First-principles data

Formula, Space group, Case, Functional, Result
monoclinic Ga2IrSc(0 0 1) surface, "P21/m, #11", t_film = 9.6 Å, HSE06, theoretical energy gap 0.00 eV
cubic AlNi4Nb, "F-43m, #216", -, PBEsol, DOS near E_F (about ±0.4 eV) 0.912 states/eV per atom
Nb2Rh9Zn, P4/mmm, -, PET-OMat-S (machine-learned potential), bulk modulus B 221 GPa
orthorhombic ordered Hg0.2Zn0.8Te(1 0 0) surface, "Imm2, #44", t_film = 8.7 Å, r²SCAN+rVV10, valence band maximum below the vacuum level 5.38 eV
orthorhombic VInO4, "Pnc2, #30", -, DD-PBE0, theoretical largest energy gap near the Fermi level 3.642 eV; theoretical gap between the highest occupied and lowest unoccupied levels 3.642 eV
RuIrPd, P3m1, -, PET-OMAD-S (machine-learned potential), elastic modulus C44 86.47 GPa; Hill-averaged Poisson ratio 0.301; longitudinal acoustic velocity (polycrystalline average) 5.335 km/s; transverse sound velocity v_t of the polycrystalline aggregate 2.847 km/s; Debye temperature (elastic) 393.3 K
monoclinic CdAg2SiS3Se, "Cm, #8", -, PBEsol, formation energy -0.43 eV atom⁻¹
rhombohedral SrLi2Na2P2, "R-3m, #166", "Pb substitutional on Li (PbLi), site fraction 1/14", r2SCAN, a-axis length 4.478 Å; cell length c 25.62 Å; mean distance between the dopant and its 3 nearest neighbours 2.843 Å; atomic volume change ΔΩ/Ω_0 1.569 %